DFT results

Compound  Symmetry  Functional  Result  lab value
WP  Fm-3m  GGA-PBEsol  theoretical density 12.00 g/cm3; average nearest-neighbor distance 2.459 angstrom; lattice constant a 4.917 angstrom; smallest separation between any tungsten atom and another atom 2.459 angstrom  WP (MnP-type, Pnma): density = 12.3 g/cm³
CaCoF4  Cmmm  GGA-PBEsol  theoretical density 3.592 g/cm3; average nearest-neighbor distance 2.060 angstrom; lattice constant a 6.867 angstrom; unit-cell parameter b 6.989 angstrom; c-axis lattice parameter 3.371 angstrom; mean distance between the calcium site and the 6 closest atoms 2.232 angstrom  -
MgS  P3m1  GGA-PBE  theoretical density 2.024 g/cm3; average nearest-neighbor distance 2.466 angstrom; lattice constant a 4.034 angstrom; c-axis lattice parameter 26.24 angstrom; mean distance between the magnesium site and the 4 closest atoms 2.467 angstrom  MgS (cubic, Fm-3m): density = 2.68 g/cm³ (298 K)
L21 FeRu₂Si  -  GGA-PBE  theoretical density 9.236 g/cm3; average nearest-neighbor distance 2.556 angstrom; lattice constant a 5.903 angstrom; mean distance between the iron site and the 8 closest atoms 2.556 angstrom  -